Crystal	Symmetry	Theory	Calculated band gap [eV]
GeAsF₅	P1	HSE06	5.20